Computed values

When BiGaTe [Cm, #8] is calculated with r²SCAN, the powder d is 39.9 pm/V, the largest d with pump and harmonic polarised alike is 63.6 pm/V and the Miller ratio is 0.059 pm/V.